Crystal; Symmetry; Functional; Result
FeMnCoS4; P4122; r²SCAN; "Co magnetic moment -2.05 Bohr magnetons; Mn magnetic moment 3.64 Bohr magnetons; Fe magnetic moment 3.45 Bohr magnetons"
In2RhNiMg2Li2; P-4m2; r²SCAN; "hyperbolic bandwidth 0.00 eV; interband ε2 averaged over 800–2500 nm 20"
MgCa2AsP; Cmc21; r²SCAN; formation energy per atom -1.25 eV/atom
CoLiN; Pnma; r2SCAN shifted to the HSE06 gap; "index of refraction for a-polarized light (589 nm) 2.72; refractive index along the b axis at 589 nm 3.92; c-axis refractive index at 589 nm 4.23"